According to DFT-r2SCAN, Mg2InAl (P4/mmm) has an imaginary part of the dielectric constant due to interband transitions at 3 eV of 6.2 and an imaginary part of the dielectric constant due to interband transitions at 5 eV of 1.3.
According to r2SCAN+U, SnPuLiCl<sub>6</sub> (P-31c) has an energy above the hull (EAH) of 43 meV per atom and a volumetric mass density of 3.93 g/cm3.
At the DFT-r2SCAN level, PtFe<sub>2</sub>Ta (I-4m2) shows an ε′(633 nm) of 7.3 and an Im(ε) at 633 nm of 26.
At the DFT-r2SCAN level, SnCuY<sub>3</sub>S<sub>7</sub> (P6<sub>3</sub>) shows a bulk modulus K of 64 GPa.
At the DFT-r2SCAN level, Ga<sub>2</sub>NiHf (I4mm) shows a rigidity modulus of 82.9 GPa, an E of 210 GPa, a Poisson's ratio σ of 0.27, a volumetric mass density of 10.5 g/cm3, a bulk modulus of elasticity of 150 GPa and an elastic anisotropy (universal index) of 0.19.
At the DFT-r2SCAN level, Sn<sub>3</sub>Pd<sub>4</sub>NiSr<sub>2</sub> (P-4m2) shows a DOS(E<sub>F</sub>) (with SOC) of 0.55 per eV per atom.
According to DFT-r2SCAN, Sr2InSn2 (C2/m) has a formation energy from the elements of -0.66 eV atom⁻¹.
According to DFT-r2SCAN, K<sub>2</sub>InCl<sub>5</sub>·H<sub>2</sub>O (Pnma) has a formation energy from the elements of -1.65 eV atom⁻¹.
At the DFT-r2SCAN level, Ti5Re24 (I-43m) shows a free-carrier plasma energy without interband screening of 1.69 eV, a solar absorptance α<sub>s</sub> (opaque) of 38 %, a visible transmittance T<sub>vis</sub> at a film thickness of 10 nm of 11 % and a mean ε2 over 800–2500 nm (interband only, no Drude term) of 51.
At the DFT-r2SCAN level, CoFe<sub>9</sub>Mn<sub>3</sub> (P1) shows a mean Mn Bader volume of 12.1 Å³, a mean Fe Bader volume of 12.0 Å³ and a mean Co Bader volume of 11.9 Å³.
According to DFT-r2SCAN, Al<sub>9</sub>Ag<sub>4</sub>La<sub>11</sub> (Cmmm) has a V<sub>zz</sub>(Ag) of 13.5 ×10²¹ V/m² and an Ag quadrupolar asymmetry parameter η<sub>Q</sub> of 0.46.
At the DFT-r2SCAN level, Ag<sub>2</sub>Lu (I4/mmm) shows a V<sub>zz</sub>(Lu) of 2.92 ×10²¹ V/m², a Lu quadrupolar asymmetry parameter η<sub>Q</sub> of 0.00, a Lu quadrupolar coupling constant C<sub>Q</sub> (absolute value) of 246 MHz, a maximum lutetium nuclear quadrupole resonance (NQR) frequency of 52.8 MHz, a V<sub>zz</sub>(Ag) of -3.70 ×10²¹ V/m² and an Ag quadrupolar asymmetry parameter η<sub>Q</sub> of 0.00.
According to DFT-r2SCAN, SnGa<sub>2</sub>Ca<sub>5</sub> (I4/mcm) has a bulk modulus K of 34 GPa.
According to r2SCAN+U shifted to the HSE06 gap, MoAcBa<sub>2</sub>O<sub>6</sub> (P2<sub>1</sub>/c) has a refractive index n for 589 nm light polarised normal to (001) of 1.63, an index of refraction along a at a wavelength of 589 nm of 1.99 and a refractive index n<sub>b</sub> at 589 nm of 2.00.
According to DFT-r2SCAN, Zr4N3 (C2/m) has an ε′(633 nm) of 0.10 and an Im(ε) at 633 nm of 26.
According to r2SCAN+rVV10, HgK<sub>2</sub>TeSe (P2<sub>1</sub>/m) has a formation energy from the elements of -0.92 eV atom⁻¹.